Calculated properties

[optB88-vdW on rev-vdW-DF2 geometries] bare Co(0001), ordered monolayer of the carboxylic acid C7H5F9O2 (R-COOH → RCOO* + ½ H2, R = 1H,1H,2H,2H-perfluorohexyl), 2.72 molecules per nm², 1 per cell (remark: this kind of calculation missed its lab check; such changes were mostly too negative; noisy by about 0.05 eV): change in work function on coating = -0.57 eV
[PW6B95-D3(BJ)//ωB97X-D3(BJ)] entrance-channel complex of the gas-phase Zr(CH3O)Cl3 + CH3OH → Zr(CH3O)2Cl2 + HCl protolysis, S = 0 (remark: not checked against measurements): enthalpy at 298 K relative to the separated reactants = -74.7 kJ/mol
[HSE06 on r²SCAN geometries] heavily Be-doped Si3Ge (P-4m2) with 2.08% substitution on the Si sublattice (7.5×10²⁰ cm⁻³), chemically ordered alloy, neutral supercell dopants, site coordinated by 2 Si + 2 Ge, host r2SCAN lattice constants, mm2 site symmetry, SOC neglected (remark: this method missed its lab check; another form is close in energy, and other methods may prefer it): optical effective mass of the holes = 0.387 m_e, unscreened plasma energy = 2.32 eV
[r²SCAN on r²SCAN+rVV10 geometries] clean MgO(100), Hf atom (bonded to 4 N, and to O of the surface) of intact adsorbed Hf(NEtMe)4, surface coverage 0.71 nm⁻²: Bader charge of Hf (ground state) = 2.40 e, Bader charge of Hf (with the core hole, counting its charge) = 2.38 e, adsorbate's gain of Bader electrons with the core hole (which overstates the charge transfer) = 0.21
[r2SCAN] hexagonal IrAl3 in No. 194, Na3As prototype, [10-10] tensile loading, all other stresses zero (remark: this method missed its lab check): ideal tensile strength (first peak of the true stress) = 12.4 GPa, ratio of the ideal strength to the Young's modulus = 0.095
[rev-vdW-DF2//r²SCAN+rVV10] TiO2(s) in P42/mnm, etch reaction TiO2(s) + 4 iPrOH(g) → Ti(OiPr)4(g) + 2 H2O(g) (remark: only r2SCAN+rVV10 has a lab check's verdict): overall reaction energy per atom removed = 0.48 eV
[PBEsol ΔSCF on r²SCAN+rVV10 geometries] AlN(10-10), with one OH on each top Al and one H on each top N, B atom (bonded to 3 Cl, and to O of the surface) of intact adsorbed BCl3, coverage 1.08 per nm² (remark: its lab check passed, but had no case like this; the surface is metastable, as it has a lower form; a bond of the surface opens): core-level B 1s binding energy (from the vacuum level of the adsorbate-free surface, calibrated to one measured line) = 197.04 eV
[rev-vdW-DF2] bilayer of WSiGeN4 (N-Si-N-W-N-Ge-N from the bottom) on WSiGeN4 (N-Ge-N-W-N-Si-N from the bottom) in AbBcBbA BaAcAaB stacking, registry given bottom first, anions in caps (remark: not checked against measurements): interlayer spacing between the facing atomic planes = 2.856 Å, interlayer shear mode of rigid layers = 21.2 cm-1, interlayer breathing mode of rigid layers = 27.2 cm-1
[PBEsol] interfacial Mg in coherently matched Rh(111)/Ru(0001), areal solute density 1/0.75 nm⁻², commensurate 1:1 surface cells, θ = 0°, ε(Ru) = -0.6%, -0.6% (remark: the same calculation in r2SCAN missed its lab check; an idealized interface, with no sites tried inside the Ru; the conductor would break within itself first): Rice-Wang change in the work of separation per solute atom (negative if embrittling) (solute on the Ru fracture surface) = -0.15 eV
[HSE06] interstitial oxygen near the HfO2/Ge(001) heterointerface, 0.5 Å into the Ge from interface 1, the upper (001) face of Ge against HfO2, bonded to 2 Ge at charge +2, bonded to 1 Ge + 1 Hf at charge -2 (remark: one site in one model; one charge is only metastable; includes a wider rearrangement of the stack; not converged with the cell's size; this method missed its lab check): transition level above valence band of Ge (+2/+1) = 0.72 eV, transition level below conduction band of Ge (+2/+1) = -0.05 eV, transition level above valence band of amorphous HfO2 (+2/+1) = 2.60 eV, transition level below conduction band of amorphous HfO2 (+2/+1) = 2.95 eV, transition level above valence band of Ge (+1/0) = -0.03 eV, transition level below conduction band of Ge (+1/0) = 0.70 eV
[LAK on r²SCAN geometries] a-In-Zn-O (cation ratio In:Zn = 1:2), 24 In atoms, pristine, quenched model 4 (remark: such values missed their lab check, which had only other elements; a learned potential made the glass): mean size of the quadrupole coupling C_Q of ¹¹⁵In (over all) = 180 MHz, mean size of the quadrupole coupling C_Q of ¹¹⁵In (over the 14 bonded to 5 O) = 169 MHz, mean size of the quadrupole coupling C_Q of ¹¹⁵In (over the 10 bonded to 6 O) = 195 MHz
[r²SCAN on HSE06 geometries] cubic GaP, As_Ga, charge -1, spin 1/2, about C3v symmetry, nucleus: P with 3 Ga at 2.32 Å, 3.17 Å from the atom with the most spin (remark: the isotropic part lacks core polarization): isotropic ³¹P hyperfine coupling a = 125 MHz, axial ³¹P hyperfine coupling b (A∥ = a + 2b) = 6.37 MHz